First-principles data

We ran PBEsol on NbPt in Pmma (-0.8% uniaxial strain along [001]) and found that its lowest zone-center optical phonon frequency (negative if imaginary) is 87.88 cm⁻¹.

We ran PBEsol on Zr2TaNbGe2 in Immm and found that its lowest zone-center optical phonon frequency (negative if imaginary) is 114.9 cm⁻¹.